Simulation summary

According to r2SCAN on HSE06 geometries, Mn on Ga's site next to P on N's site in wurtzite GaN (P63mc) (charge +1, spin 3/2, about Cs symmetry, nucleus: Ga with 4 N at 1.93 to 1.98 Å, 3.28 Å from the atom with the most spin, mean of 2 alike) has a ⁶⁹Ga quadrupole coupling constant of 9.90 MHz and a net spin within the atom's Voronoi cell of 0.012 electrons.